Simulation summary

With vdW-DF3-opt2, we obtain for Cs2Cu7Sb2 in P321 a density of 5.74 g/cm³, an energy above competing phases of 151 meV/atom and a states at Fermi level of 0.48 per eV per atom. Calculations on Li5AlTe4 in Pmmn with r2SCAN yield a holes' distance to the next band at their edge of 0.13 eV. With r2SCAN+rVV10, we obtain for La3AlO in Pm-3m a surface energy of the lowest termination of the easiest face of 1.02 J/m² and a work function of the lowest termination of the easiest face of 2.55 eV. Calculations on Ba4SbI5 in Immm with HSEsol yield a volume of 47.1 Å³ per atom. Calculations on orthorhombic Sr₂ThO₄ in Pbam with r2SCAN yield an energy of formation of -3.47 eV per atom. Calculations on SrLaCo2N2 in P42/nnm with r2SCAN yield a volume of 16.6 Å³ per atom. Calculations on trigonal Ni₈Rh₄GeSb₈Te₇ in P3m1 with r2SCAN yield a density of 8.05 g/cm³, an energy above competing phases of 83 meV/atom, a cohesive energy of 3.83 eV/atom and a states at Fermi level of 0.38 per eV per atom. With HSE06+D3, we obtain for tetragonal RbAl₂SbTe₂ in P4̄m2 a volume of 31.2 Å³ per atom. With r2SCAN, we obtain for the (310) surface plane of orthorhombic Li₄Cu₂AlSn₂BS₁₀ in P222₁ a surface energy of 0.49 J/m². Calculations on the (101̄2) surface plane of trigonal CrRu₁₁AlGe₁₁ in P3 with r2SCAN yield a surface energy of 1.82 J/m². With r2SCAN, we obtain for the (101̄0) surface plane of rhombohedral Li₃Ti₇Ir₇Cu₃Ga₃Sb₄ in R3 (remark: may be polar) a surface energy of 1.66 J/m². With r2SCAN, we obtain for tetragonal Ra₄Nb₆O₁₃ in I4/mmm a shear modulus of 78 GPa and a Young's modulus of 198 GPa. With r2SCAN, we obtain for trigonal Bi₂NiPd₄Te₄ in P3m1 a bulk modulus of 69 GPa. With r2SCAN, we obtain for a neutral vacancy on the O sublattice in rhombohedral CuZn₂Al₃O₈ in R3̄m a change of the net moment by a vacancy of 0.52 μB. Calculations on hexagonal Er₃Ni₇B₂ in P6₃/mmc with r2SCAN yield a shear modulus of 78 GPa and a Young's modulus of 200 GPa. Calculations on CsZr9Bi6N6 in P31m with r2SCAN yield a mean surface energy of the equilibrium shape of 0.39 J/m², a share of the equilibrium shape on its main form of face of 56 %, a flatness of the equilibrium shape of 2.61, an elongation of the equilibrium shape of 1, a sphericity of the equilibrium shape of 0.74 and a formation energy of a 5 nm particle of -1.103 eV per atom. Calculations on tetragonal Si₄₀C₃₉ in I4̄ with HSE06 yield a net moment of 0.00 μB per atom. Calculations on tetragonal Y₃Mn₂Co₄ in I4₁/amd with r2SCAN yield a bulk modulus of 96 GPa. With r2SCAN+rVV10, we obtain for trigonal NaSr₆Ni₈Ir₂Zn₃Si₂ in P3̄m1 a net moment of 0.00 μB per atom. Calculations on monoclinic RbSc₁₃Hf₆S₃₂ in P2/m with r2SCAN+rVV10 yield an energy of formation of -2.05 eV per atom. With r2SCAN, we obtain for WNiPt in Pmmn a density of 17.64 g/cm³, a cohesive energy of 6.27 eV/atom and a states at Fermi level of 0.57 per eV per atom. With r2SCAN, we obtain for tetragonal Fe₄Pt₄Ge in I4/mmm a net moment of 1.44 μB per atom. Calculations on Ga2ZrSe2S2 in P3m1 with the study of doping limits (r2SCAN+rVV10, against HSE06's band edges) yield a n-type doping limit below the conduction-band bottom of -0.87 eV. Calculations on trigonal SrBe₂P₂ in P3̄m1 with r2SCAN+rVV10 yield a calculated band gap of 0.86 eV. With r2SCAN+rVV10, we obtain for rhombohedral Mg₈Hg₇TcSe₈S₈ in R3m a volume of 25.5 Å³ per atom. Calculations on the (101̄0) surface plane of hexagonal W₂Be₃Si in P6₃/mmc with r2SCAN yield a surface energy of 2.56 J/m². Calculations on the (20-1) surface of Fe2Cr4O15 in C2 with r2SCAN+U+rVV10 yield a surface energy of 0.34 J/m². With r2SCAN, we obtain for orthorhombic RbKPdTeO₅ in Pmmn a mean surface energy of the equilibrium shape of 0.55 J/m², a share of the equilibrium shape on its main form of face of 43 %, a flatness of the equilibrium shape of 1.48, an elongation of the equilibrium shape of 2.22 and a formation energy of a 5 nm particle of -1.248 eV per atom. Calculations on orthorhombic K₃Na₂In₄I₉ in Immm with r2SCAN+rVV10 yield a shear modulus of 9 GPa and a Young's modulus of 22 GPa. With r2SCAN, we obtain for monoclinic W₃GaSi₅ in C2 a mean energy of a set of vacancies of 1.44 eV. With r2SCAN+rVV10, we obtain for tetragonal Na₄FeS₄ in P4̄2₁c a density of 2.36 g/cm³, an energy above competing phases of 92 meV/atom and a cohesive energy of 3.41 eV/atom. Calculations on monoclinic BiRuS in P2₁/c with r2SCAN+rVV10 yield a volume of 19.5 Å³ per atom.